First-principles data

Q: What does r²SCAN give for orthorhombic TiMoN2 in Pnma, no. 62?
A: The net magnetic moment is 0.00 μB per atom.